Simulation summary

Calculations on a (001)-oriented surface of orthorhombic OZr₂ (Pnnm) (9.6 Å thick layer) with HSEsol (remark: doubtful: it includes the strain energy of another functional's geometry) yield a surface energy σ of 2.02 J m-2.
With DFT (PBEsol), we obtain for a (101)-oriented surface of tetragonal O₂TeU₂ (I4/mmm) (3.7 Å thick layer) a surface energy σ of 1.09 J m-2.
With hybrid DFT (HSE06), we obtain for a (001)-oriented surface of tetragonal LaO₄V (I4₁/a) (8.9 Å thick layer) a surface energy σ of 0.62 J m-2.
With optPBE-vdW, we obtain for a (110)-oriented surface of orthorhombic OPdSc₃ (Cmcm) (12.7 Å thick layer) (remark: doubtful: it includes the strain energy of another functional's geometry) a surface energy σ of 1.43 J m-2.
Calculations on a (010)-oriented surface of orthorhombic IrLa₂Mg₄Rh (Amm2) (8.3 Å thick layer) with PET-OMAD-S (machine-learned potential) yield a surface energy σ of 0.93 J m-2.
With hybrid DFT (HSE06), we obtain for the (101) surface of Nb2Co2In (P4/mbm) (5.6 Å film) (remark: doubtful: it includes the strain energy of another functional's geometry) a surface energy σ of 2.08 J m-2.
Calculations on a (100)-oriented surface of orthorhombic Pd₅V (Cmmm) (3.8 Å thick layer) with optPBE-vdW (remark: doubtful: it includes the strain energy of another functional's geometry) yield a surface energy σ of 1.65 J m-2.
With PET-OMat-S (machine-learned potential), we obtain for a (101)-oriented surface of tetragonal Ag₄Ca₅Zn (P4/mmm) (3.6 Å thick layer) a surface energy σ of 0.65 J m-2.
Calculations on a (100)-oriented surface of tetragonal BaO₂ (I4/mmm) (9.4 Å thick layer) with PET-OMat-S (machine-learned potential) yield a surface energy σ of 0.89 J m-2.
With DFT (PBEsol), we obtain for a (010)-oriented surface of monoclinic Cu₂GeHgSTe₃ (Cm) (12.7 Å thick layer) a surface energy σ of 0.47 J m-2.
Calculations on a (10-10)-oriented surface of hexagonal GaOSc₃ (P6₃/mmc) (21.0 Å thick layer) with DFT-LDA (remark: doubtful: it includes the strain energy of another functional's geometry) yield a surface energy σ of 1.56 J m-2.
With r2SCAN+D3(BJ)-ATM, we obtain for a (100)-oriented surface of tetragonal BaIn₂Te₄ (I422) (8.5 Å thick layer) a surface energy σ of 0.28 J m-2.
With AM05, we obtain for the (110) surface of Sr2HgGe (Fm-3m) (5.5 Å film) (remark: doubtful: it includes the strain energy of another functional's geometry) a surface energy σ of 0.73 J m-2.
Calculations on a (110)-oriented surface of tetragonal AgCu (P4/mmm) (6.1 Å thick layer) with EAM (force field) yield a surface energy σ of 1.20 J m-2.
Calculations on a (110)-oriented surface of monoclinic Ag₂AuIn₂Pd₂ (C2/m) (11.3 Å thick layer) with DFT (r2SCAN) yield a surface energy σ of 1.08 J m-2.
With DFT (r2SCAN), we obtain for a (100)-oriented surface of tetragonal Ag₄Au₅ (I4/mmm) (4.3 Å thick layer) a surface energy σ of 1.17 J m-2.